Simulation summary

- Ta2BP (space group R-3m), (11-20) surface, 8.3 Å film: SevenNet-l3i5 (machine-learned potential) γ_surf 2.07 J/m²
- orthorhombic TiNiAl4 (space group Amm2, No. 38), (010)-oriented surface, 7.8-Å-thick slab: LDA (remark: doubtful: it includes the strain energy of another functional's geometry) γ_surf 1.82 J/m²
- cubic MgIr2Si (space group Fm-3m, No. 225), (110)-oriented surface, 8.4-Å-thick slab: LDA (remark: doubtful: it includes the strain energy of another functional's geometry) γ_surf 1.72 J/m²
- rhombohedral CSi3 (space group R3m, No. 160), (11-20)-oriented surface, 8.5-Å-thick slab: r²SCAN γ_surf 1.02 J/m²
- orthorhombic ordered Hf0.5Zr0.5O2 (space group Cmmm, No. 65), (100)-oriented surface, 3.5-Å-thick slab: rev-vdW-DF2 γ_surf 2.25 J/m²
- rutile-type SiO2, (001)-oriented surface, 5.4-Å-thick slab: SevenNet-l3i5 (machine-learned potential) γ_surf 0.70 J/m² [measured: SiO2 (amorphous): mean surface energy = 0.26 J/m² (siloxane (Si-O-Si) surface)]
- orthorhombic Hf2ZrC3 (space group Immm, No. 71), (001)-oriented surface, 14.7-Å-thick slab: PBEsol γ_surf 3.88 J/m²
- orthorhombic CoNiCu (space group Imm2, No. 44), (100)-oriented surface, 4.9-Å-thick slab: PET-OMat-S (machine-learned potential) γ_surf 2.18 J/m²
- rocksalt SnTe (space group Fm-3m, No. 225), (110)-oriented surface, 6.8-Å-thick slab: r²SCAN γ_surf 0.45 J/m²
- wurtzite GaP (space group P63mc, No. 186), (10-10)-oriented surface, 6.6-Å-thick slab: SevenNet-0 (machine-learned potential) γ_surf 0.62 J/m² [measured: GaP (zinc-blende, F-43m): surface energy = 1.9 J/m² ((110) face)]
- hexagonal NbCrGe (space group P-62m, No. 189), (10-10)-oriented surface, 17.4-Å-thick slab: PBEsol (remark: doubtful) γ_surf 2.77 J/m²
- Au3Cd2 (space group C2/m), (001) surface, 14.2 Å film: PW91 γ_surf 1.00 J/m²
- L11 PtPd (space group R-3m, No. 166), (11-20)-oriented surface, 5.6-Å-thick slab: PBE γ_surf 1.80 J/m²
- orthorhombic HfZr2CN2 (space group Imm2, No. 44), (010)-oriented surface, 4.6-Å-thick slab: PBE (remark: doubtful: it includes the strain energy of another functional's geometry) γ_surf 1.59 J/m²
- monoclinic IrCoGe2 (space group P21, No. 4), (100)-oriented surface, 9.5-Å-thick slab: PBEsol γ_surf 1.77 J/m²
- ZrGe2 (space group Cmcm), (010) surface, 7.4 Å film: PBE (remark: doubtful: it includes the strain energy of another functional's geometry) γ_surf 1.20 J/m²